{"compound": "PbSiC2", "space_group": "R3m", "system": "(11-20) surface, 5.1 Å film", "method": "DFT (PBEsol)", "mean distance to the nearest neighbour [Å]": 1.860, "distance between the film's outermost nuclei [Å]": 3.959, "shortest distance between two atoms [Å]": 1.475}
{"compound": "InSb-I", "system": "(110)-oriented surface, thickness t = 11.5 Å", "method": "DFT (PBEsol)", "mean distance to the nearest neighbour [Å]": 2.813, "distance between the film's outermost nuclei [Å]": 9.777, "shortest distance between two atoms [Å]": 2.794}
{"compound": "Pb3Bi5SbTe12", "system": "sheet", "method": "DFT (r2SCAN)", "mean distance to the nearest neighbour [Å]": 3.115, "height between the outermost atoms [Å]": 11.33, "lattice constant a [Å]": 7.705, "mean distance from Bi to its 6 nearest neighbours [Å]": 3.174, "mean distance from Sb to its 6 nearest neighbours [Å]": 3.125}
{"compound": "CrSnO4", "space_group": "Cmmm", "system": "(100)-oriented surface, thickness t = 6.5 Å", "method": "DFT (PBEsol)", "mean distance to the nearest neighbour [Å]": 1.877, "distance between the film's outermost nuclei [Å]": 6.273, "shortest distance between two atoms [Å]": 1.745}
{"compound": "TaW", "space_group": "Cmmm", "system": "(010)-oriented surface, thickness t = 4.6 Å", "method": "DFT (PBE)", "mean distance to the nearest neighbour [Å]": 2.681, "distance between the film's outermost nuclei [Å]": 2.295, "shortest distance between two atoms [Å]": 2.561}
{"compound": "InAl3", "system": "(0001) thin film, roughly 8 Å in thickness, outermost In sites occupied by Cd", "method": "DFT (PBE)", "mean distance to the nearest neighbour [Å]": 2.915, "height between the outermost atoms [Å]": 5.315, "distance from a replaced site to the nearest atom of the rest of the film [Å]": 2.976}
{"compound": "chalcopyrite ZnSnSb2", "system": "(110)-oriented surface, thickness t = 4.5 Å", "method": "DFT (r2SCAN)", "mean distance to the nearest neighbour [Å]": 2.667, "distance between the film's outermost nuclei [Å]": 2.975, "shortest distance between two atoms [Å]": 2.602}
{"compound": "Mn", "space_group": "Fm-3m", "system": "(110)-oriented surface, thickness t = 16.1 Å", "method": "DFT (PBE)", "remark": "doubtful", "mean distance to the nearest neighbour [Å]": 2.393, "distance between the film's outermost nuclei [Å]": 14.50, "shortest distance between two atoms [Å]": 2.272}
{"compound": "Ag2PdSn", "space_group": "Pmn21", "system": "(100) surface, 9.4 Å film", "method": "DFT (PBEsol)", "mean distance to the nearest neighbour [Å]": 2.793, "distance between the film's outermost nuclei [Å]": 7.262, "shortest distance between two atoms [Å]": 2.698}
{"compound": "Ca2SbCl", "space_group": "P3m1", "system": "(11-20) surface, 6.9 Å film", "method": "DFT (PBEsol)", "mean distance to the nearest neighbour [Å]": 2.794, "distance between the film's outermost nuclei [Å]": 4.932, "shortest distance between two atoms [Å]": 2.664}
{"compound": "Al2Ge2O7", "space_group": "C2/c", "system": "(001) surface, 9.1 Å film", "method": "DFT (PBEsol)", "mean distance to the nearest neighbour [Å]": 1.749, "distance between the film's outermost nuclei [Å]": 7.581, "shortest distance between two atoms [Å]": 1.708}
{"compound": "Pt2CuAl6", "space_group": "I4/mmm", "system": "(100)-oriented surface, thickness t = 6.2 Å", "method": "DFT (PBE)", "mean distance to the nearest neighbour [Å]": 2.510, "distance between the film's outermost nuclei [Å]": 4.119, "shortest distance between two atoms [Å]": 2.500}
{"compound": "LaAl4", "space_group": "I4/mmm", "system": "(100)-oriented surface, thickness t = 6.5 Å", "method": "DFT (PBE)", "mean distance to the nearest neighbour [Å]": 2.789, "distance between the film's outermost nuclei [Å]": 4.611, "shortest distance between two atoms [Å]": 2.592}
{"compound": "Al2InGaO6", "space_group": "P-3m1", "system": "(10-10)-oriented surface, thickness t = 10.9 Å", "method": "DFT (LDA)", "mean distance to the nearest neighbour [Å]": 1.878, "distance between the film's outermost nuclei [Å]": 10.44, "shortest distance between two atoms [Å]": 1.722}
{"compound": "Hf3TiN2", "space_group": "Amm2", "system": "(010)-oriented surface, thickness t = 7.5 Å", "method": "DFT (PBEsol)", "mean distance to the nearest neighbour [Å]": 2.141, "distance between the film's outermost nuclei [Å]": 6.509, "shortest distance between two atoms [Å]": 2.091}
{"compound": "AgInSn", "space_group": "Amm2", "system": "(010)-oriented surface, thickness t = 8.7 Å", "method": "DFT (PBEsol)", "mean distance to the nearest neighbour [Å]": 2.905, "distance between the film's outermost nuclei [Å]": 6.753, "shortest distance between two atoms [Å]": 2.828}
{"compound": "CoMnCTe", "space_group": "Pmn21", "system": "(100)-oriented surface, thickness t = 7.4 Å", "method": "DFT (PBEsol)", "mean distance to the nearest neighbour [Å]": 2.012, "distance between the film's outermost nuclei [Å]": 7.081, "shortest distance between two atoms [Å]": 1.855}
{"compound": "SnSiO4", "space_group": "C2221", "system": "(110)-oriented surface, thickness t = 15.8 Å", "method": "DFT (PBE)", "mean distance to the nearest neighbour [Å]": 1.696, "distance between the film's outermost nuclei [Å]": 13.53, "shortest distance between two atoms [Å]": 1.610}
{"compound": "SnO2", "space_group": "Pbca", "system": "(010) surface, 14.5 Å film", "method": "DFT (PBEsol)", "mean distance to the nearest neighbour [Å]": 2.023, "distance between the film's outermost nuclei [Å]": 14.21, "shortest distance between two atoms [Å]": 1.969}
{"compound": "Cu2TlSe2", "space_group": "I4/mmm", "system": "(101)-oriented surface, thickness t = 7.3 Å", "method": "DFT (PBEsol)", "mean distance to the nearest neighbour [Å]": 2.511, "distance between the film's outermost nuclei [Å]": 6.551, "shortest distance between two atoms [Å]": 2.306}
{"compound": "MgSi", "space_group": "P-1", "system": "(010) surface, 11.5 Å film", "method": "DFT (PBEsol)", "mean distance to the nearest neighbour [Å]": 2.566, "distance between the film's outermost nuclei [Å]": 10.74, "shortest distance between two atoms [Å]": 2.396}
{"compound": "Sn2GeSe6", "space_group": "P-31m", "system": "sheet, 2 layers", "method": "PBE+D3(BJ)", "mean distance to the nearest neighbour [Å]": 2.622, "height between the outermost atoms [Å]": 9.137, "mean spacing of the layers [Å]": 6.004}
{"compound": "SnGe3Te4", "space_group": "Cm", "system": "(010) surface, 8.4 Å film", "method": "DFT (PBEsol)", "mean distance to the nearest neighbour [Å]": 2.801, "distance between the film's outermost nuclei [Å]": 6.634, "shortest distance between two atoms [Å]": 2.767}
{"compound": "Li2MnCoAs2", "space_group": "P-4m2", "system": "(001)-oriented surface, thickness t = 12.4 Å", "method": "DFT (PBE)", "remark": "doubtful", "mean distance to the nearest neighbour [Å]": 2.512, "distance between the film's outermost nuclei [Å]": 10.23, "shortest distance between two atoms [Å]": 2.405}